PBE+D3(BJ) run on Bi3SbTe6 in Cm, 2D sheet, 2-layer finished: mean nearest-neighbor separation = 3.061 angstrom, z_max − z_min of the atomic positions = 17.68 angstrom, average layer spacing d_avg = 10.14 angstrom